Task: estimate the r²SCAN result for Zn2VO7P (space group No. 8) (remark: signs depend on the cell's orientation).
Answer: d11 39.9 pC/N, d12 -8.8 pC/N, d13 -12.6 pC/N, d15 -44.5 pC/N, d24 9.8 pC/N and d26 30.6 pC/N

Task: estimate the r2SCAN and PBEsol+U result for MnLa6Ge2S14 (space group No. 143) (remark: signs depend on the cell's orientation).
Answer: d11 0.2 pC/N, d14 -0.7 pC/N, d15 -5.4 pC/N, d22 -0.3 pC/N, d31 -7.3 pC/N and d33 13.3 pC/N